amorphous Si3N4 film surface with NH2 and NH site densities of 4.3 and 4.3 nm⁻², respectively, reaction N-H* + HfCp(NMe2)3 → N-Hf(C5H5)(NMe2)2* + HNMe2 (HfCp(NMe2)3 = (cyclopentadienyl)tris(dimethylamido)hafnium) at a full inhibitor layer of CF3COOH (bound by CF3COOH + NH2* → C2O2F3* + NH3; 3.4 per nm²), 1.16 nm² cell, gas at 10 Pa | transition-state theory on HSE06-D3(BJ)//r²SCAN+rVV10 (remark: not checked against measurements; from a constrained structure, not a true saddle; its edge-sharing tetrahedra may be unusually reactive; one patch of a glass that a learned potential made; the slab has a lower form; with estimated vibrations) | log10 of the net rate per site in s⁻¹, ignoring competing reactions (150 °C): -31.7 | log10 of the net rate per site in s⁻¹, ignoring competing reactions (250 °C): -26.5 | log10 of the net rate per site in s⁻¹, ignoring competing reactions (350 °C): -22.9
amorphous Al2O3 film surface with an areal OH density of 7.2/nm², reaction C3H9OSi* + H* → C3H10OSi at a full inhibitor layer of chlorotrimethylsilane (bound by SiMe3Cl + H* → SiC3H9* + HCl; 2.7 per nm²), 1.11 nm² cell | transition-state theory on r²SCAN+rVV10 (remark: this method missed its lab check on layers' densities and losses; one patch of a glass that a learned potential made; the slab has a lower form) | log10 of the net rate per site in s⁻¹, ignoring competing reactions (150 °C): 3.7 | log10 of the net rate per site in s⁻¹, ignoring competing reactions (250 °C): 6.6 | log10 of the net rate per site in s⁻¹, ignoring competing reactions (350 °C): 8.5 | log10 of the net rate per site in s⁻¹, ignoring competing reactions (450 °C): 9.8
bare Ru(0001) surface, reaction [C2H5O]* + Hf(OtBu)4 → OtBu* + [C2H5O]Hf(OtBu)3 (Hf(OtBu)4 = tetrakis(tert-butoxo)hafnium) at a full inhibitor layer of ethanol (bound by EtOH → C2H5O* + ½ H2; 5.7 per nm²), 1.57 nm² cell, gas at 10 Pa | transition-state theory on rev-vdW-DF2//r²SCAN+rVV10 (remark: not checked against measurements; from a constrained structure, not a true saddle; the final products' energy is unknown; with estimated vibrations) | log10 of the net rate per site in s⁻¹, ignoring competing reactions (150 °C): -47.6 | log10 of the net rate per site in s⁻¹, ignoring competing reactions (250 °C): -39.6 | log10 of the net rate per site in s⁻¹, ignoring competing reactions (350 °C): -34.0
amorphous HfO2 with 6.7 OH per nm², reaction O-H* + Hf(NMe2)4 → O-Hf(NMe2)3* + HNMe2 (Hf(NMe2)4 = tetrakis(dimethylamido)hafnium) at a full inhibitor layer of acetylacetone (enol) (bound by Hacac + OH* → C5H7O2* + H2O; 3.3 per nm²), 1.19 nm² cell, gas at 10 Pa | transition-state theory on HSE06-D3(BJ)//r²SCAN+rVV10 (remark: not checked against measurements; a surface atom is drawn up, over an unknown barrier; from a constrained structure, not a true saddle; one patch of a glass that a learned potential made; the top may be a constrained point on the way into the layer; the true top may be higher; with estimated vibrations) | log10 of the net rate per site in s⁻¹, ignoring competing reactions (150 °C): -24.7 | log10 of the net rate per site in s⁻¹, ignoring competing reactions (250 °C): -21.0 | log10 of the net rate per site in s⁻¹, ignoring competing reactions (350 °C): -18.5